Calculated properties

Formula	Symmetry	Method	Bulk modulus [GPa]
Ca2PtSi3	P6/mmm	r2SCAN	82